Computed values

When TlAgZn14S16 (P-4m2) is calculated with r²SCANh, the density ρ is 4.46 g/cm³.